According to r2SCAN on HSE06 geometries, the Mg–Ga complex (Mg_Si–Ga_Si) in 4H-SiC (4H polytype, charge -1, spin 1, on the hexagonal site of Si and the quasi-cubic site of Si, about C1 symmetry, nucleus: Si with 4 C at 1.81 to 1.89 Å, 1.81 Å from the atom with the most spin) (remark: the ground state is unsure; the isotropic part lacks core polarization) has a Si-29 contact hyperfine constant of 15.3 MHz and a ²⁹Si dipolar hyperfine coupling T (A∥ = a_iso + 2T) of -0.39 MHz.
At the rev-vdW-DF2//r2SCAN+rVV10 level, the etch step (*O)2SiF2 + ClF3(g) → (*O)SiF3 + *OClF2 (ClF3 breaking the Si-O back bond) on hydroxylated (0001) surface of α-quartz SiO₂ with 9.7 geminal Si-OH groups per nm² (cell area 1.44 nm²) (remark: not checked against measurements) shows an adsorption energy of the pre-reaction complex (negative if exothermic) of -0.61 eV and a reaction energy ΔEr (product relative to isolated reactants) of 0.46 eV.
According to RPBE//r2SCAN+rVV10, the reaction WCl5 → WCl4* + Cl* (dissociative adsorption) on bare Ti(0001) (1.19 nm² cell) (remark: not checked against measurements; its electronic state is in doubt; may bind too weakly, as it quenches the slab's magnetism in r2SCAN+rVV10; r2SCAN+rVV10's magnetism here may be an artefact) has a precursor-state adsorption energy before reaction (negative = bound) of -5.72 eV.
At the optB88-vdW//rev-vdW-DF2 level, the reaction 1/2 [Cu(Me-amd)]2(g) + 3/2 N2O(g) → Cu(s) + CH3NC(CH3)NCO(g) + H2(g) + 3/2 N2(g) + 1/2 H2O(g) (Me-amd: N,N'-dimethylacetamidinate) (remark: this method missed its lab check, putting depositions too far uphill) shows a reaction energy without zero-point or thermal corrections of -2.83 eV, a reaction free energy ΔG(T = 200 °C, pi = 1 bar for each gas) of -4.61 eV, a reaction free energy ΔG(T = 300 °C, pi = 1 bar for each gas) of -4.92 eV and a reaction free energy ΔG(T = 400 °C, pi = 1 bar for each gas) of -5.23 eV.
At the HSE06+D3(BJ)//r2SCAN+rVV10 level, an isolated Cr adatom on F-passivated Si(111) with one F per top-layer Si atom (remark: the same calculation in r2SCAN+rVV10 missed its lab check on metal adatoms; the program warned about an electronic state; an idealized termination) shows an adsorption energy relative to the free atom (negative = bound) of -1.282 eV.
According to r2SCAN, amorphous indium magnesium oxide (In:Mg = 5:1 in atomic ratio) with interstitial hydrogen (q = -1, hydroxyl site: O coordinated by Mg (2.04 Å), In (2.11 Å), In (2.48 Å), next O 1.59 Å away from H) (remark: a learned potential made the glass; this method's wavenumbers just missed their lab check) has a calculated harmonic O-H stretch frequency of 3226 cm-1, an O–H distance of 0.987 Å and a H Bader charge of 0.60 e.
At the ωB97M-V//ωB97X-D3(BJ) level, the gas-phase dissociation BBr3(NHMe2) → BBr3 + HNMe2 (remark: not checked against measurements) shows a bond dissociation energy D_0 of 1.48 eV.
At the binary-encounter-Bethe (BEB) theory on Hartree-Fock orbitals with an ωB97M-V threshold level, gaseous XeF4 (name: xenon tetrafluoride) (remark: not checked against measurements) shows a total electron impact ionisation cross-section at 15 eV of 0.116 Å².